Computed values

Calculations on an O atom (bonded to 1 In and 2 Ga; 3.22 Å from the defect) at an O vacancy (charge +2; the missing O was bonded to 3 In and 1 Ga; nearest metals In at 2.4 Å, In at 2.5 Å, In at 2.5 Å, Ga at 2.5 Å and Ga at 3.2 Å) in amorphous multicomponent oxide with In, Ga and Zn cations in a mole ratio of 1:4:1 with LAK on r2SCAN geometries (remark: such values missed their lab check; a learned potential made the glass; includes a lasting rearrangement of the glass) yield a ¹⁷O quadrupole coupling C_Q (eQV_zz/h) of 6.26 MHz.
With HSE06//r2SCAN+rVV10, we obtain for the removal of one surface atom as GeF(g) on germanium (100)-(2×1) with a single hydrogen on each dimer atom, after 0.8 H per nm² are replaced by fluorine (cell area 1.28 nm²) (remark: not checked against measurements; an upper bound) an energy cost of removal at the easiest site found, with any ligands abstracted from the surface of 4.86 eV.
With PBE0-D3(BJ) on a saddle from the learned potential OrbMol-v2, we obtain for the homogeneous gas reaction TiI₄ + SiHCl → Ti(SiHClI)I₃ (bond insertion) (remark: not checked against measurements; DFT didn't confirm this saddle) an Eel(TS) − Eel(separated reactants) for singlet step 2 of 2 of -149.6 kJ mol⁻¹.
With HSE06, we obtain for Si-site Be in 3C-SiC in F4̄3m, cubic (3C polytype, charge 0, spin 1, about C2v symmetry, nucleus: Si with 4 C at 1.86 to 1.89 Å, 3.66 Å from the atom with the most spin, mean of 2 alike) (remark: the isotropic part lacks core polarization) a weakest principal silicon-29 hyperfine coupling of 2.88 MHz, an intermediate-magnitude principal value of the ²⁹Si hyperfine tensor of 3.61 MHz and a ²⁹Si principal hyperfine coupling constant of largest magnitude of 3.83 MHz.
With G0W0@ωB97X-D3(BJ)//ωB97X-D3(BJ), we obtain for gaseous SF2Cl (name: chlorodifluorosulfur) (remark: not checked against measurements) an IE of occupied level 13, numbered from the top with degenerate levels merged of 19.3 eV, an IE of occupied level 14, numbered from the top with degenerate levels merged of 23.8 eV, an IE of occupied level 15, numbered from the top with degenerate levels merged of 26.4 eV, an IE of occupied level 16, numbered from the top with degenerate levels merged of 37.5 eV and an IE of occupied level 17, numbered from the top with degenerate levels merged of 39.8 eV.
Calculations on B-site Si in BN in F4̄3m, cubic (spin state with total moment 1 μB for defect charge 0 and 0 μB for defect charge -1) with DD-r2SCAN (remark: one charge is never the lowest (negative U); the carrier changes its orbital on the way; from an extrapolated curve; such barriers missed their lab check, and real ones can be far lower) yield an electron capture barrier from Marcus theory (initial charge state 0) of 0.47 eV and an activation barrier for capture of a hole at charge -1, Marcus model of 0.69 eV.
With r2SCAN, we obtain for oxygen vacancy (V_O) in amorphous tin zinc oxide with Sn:Zn = 1:1 (Fermi energy at EC, chemical potential set by ½O₂) (remark: a learned potential made the glass; not checked against measurements; some of its traps are shallow in r2SCAN, and may ionise in a larger cell) a σ of the defect formation energy E^f over all sampled sites for q = 0 of 0.51 eV.
Calculations on a Zn atom (with a share of the trapped electrons; neighbours O at 1.96 and 2.01 Å; nearest metal Zn at 2.45 Å; 1.54 Å from the defect) at an O vacancy with one H 3.9 Å away (charge -1; as H on metal; the missing O was bonded to 1 Ga and 3 Zn; the metals nearest to the vacant site are Zn at 1.5 Å, Zn at 1.6 Å, Zn at 1.8 Å, Zn at 2.0 Å and Zn at 3.3 Å) in amorphous Ga-Zn-O with Ga:Zn = 1:2 with r2SCAN (remark: a learned potential made the glass; metals trap two of the electrons, and in HSE06 such forms are almost never as stable as charge +1) yield an increase in s-electron count within the atomic sphere relative to the same atom without the defect of 0.11.
Calculations on a perfect crystal of hcp Ru (0 K tensile loading normal to (112̄1), laterally clamped and unsheared, slip excluded by the minimal cell, tension-positive convention) with r2SCAN yield a σn at ε = 18% of 47.5 GPa, a σn at ε = 21% of 47.7 GPa, a σn at ε = 21.75% of 47.5 GPa, a σn at ε = 22.5% of 47.2 GPa, a σn at ε = 24% of 46.5 GPa and a σn at ε = 27% of 44.5 GPa.
Calculations on interstitial I diffusion in Mo in Im3̄m, cubic with r2SCAN+rVV10 on rescaled r2SCAN geometries (remark: not checked against measurements; the small cell strains the interstitial, raising its energy; the small cell strains the saddle, raising its energy) yield a classical energy barrier to three-dimensional migration (no ZPE) of 0.56 eV and a ZPE-corrected 3D migration barrier (ZPE from r2SCAN) of 0.55 eV.
With rev-vdW-DF2, we obtain for the chlorine atom adsorbed on the Si/Ti termination of Ti₅Si₃(0001) (most favorable site, 2.1 Cl atoms nm⁻²) a Cl local vibrational mode (LVM) frequency, lowest of three, host frozen of 181 cm⁻¹, a Cl vib. freq. (fixed host, 2nd highest of 3 modes) of 182 cm⁻¹ and a ν_max(Cl) (highest of 3 modes, fixed host) of 217 cm⁻¹.
With r2SCAN+rVV10, we obtain for Mg-Zr co-doped wurtzite AlN with 8.33% Mg and 8.33% Zr on the cation sites ((0001) film, in-plane biaxial strain -3%, a single quasi-random Al₄₀Mg₄Zr₄N₄₈ configuration, best (lowest) unconstrained path found for reversing P in 48 f.u.) a transition-state volume per cation of 21.37 Å³, a c/a at the transition state of 1.691 and a calculated energy gap (at the transition state) of 2.33 eV.
With LC-ωPBE-D3(BJ)/SMD//B3LYP-D4, we obtain for aqueous cleavage of the Si-Ge bond of Si(OSiH₃)₂(GeH₃)-GeH₃ (a cluster model of SiGe under its native oxide) by F⁻ (3 added explicit waters, c(etchant) = 1 mol/L, along the associative path) (remark: this method missed its lab check) a ΔG_TS1 relative to the sum of the isolated reactants (Si–F bond making, T = 25 °C) of 43.6 kJ mol⁻¹.
Calculations on the band of the O-H stretch of OH bonded to Al (4 modes per cell) at the reacting site before the step O-H* + HfCl4 → O-HfCl3* + HCl on hydroxylated α-Al₂O₃(11̄02) with terminal and bridging OH densities of 4.1 and 4.1 nm⁻² (simulation cell of 1.2 nm²) with r2SCAN+rVV10 (remark: not checked against measurements) yield an integrated IR absorption intensity per cell, polarised along the surface normal of 65 km/mol.
Calculations on an O atom (bonded to 1 In and 2 Ga; 3.41 Å from the defect) at an O vacancy holding one H (charge +1; as H on metal; the missing O was bonded to 2 In and 1 Ga; nearest metals Ga at 1.9 Å, In at 2.7 Å, Ga at 3.0 Å, Ga at 3.2 Å and In at 3.2 Å) in amorphous In-Ga-O with In:Ga = 1:2 with r2SCAN (remark: not checked against measurements; a learned potential made the glass; without the cell's charged background, about 0.2 eV higher per unit of positive charge; with the core hole its sign may differ) yield an initial-state O 1s core-level shift (CLS) from the mean O binding energy in the defect-free film of -0.12 eV and an initial-state oxygen 1s core-electron binding energy minus that of the same atom without the defect of -0.01 eV.
With HISS, we obtain for C_O with added H near the a-HfO₂/a-In₃GaZn₂O₈ interface (0.5 Å into the a-In₃GaZn₂O₈ from interface 1) (remark: one site in one model; includes a wider rearrangement of the stack; the passivant doesn't stay bonded at the defect; not checked against measurements) a H binding energy at fixed charge state q = +4 (free-atom reference, positive = bound) of 2.22 eV and a H binding energy at fixed charge state q = +3 (free-atom reference, positive = bound) of 3.42 eV.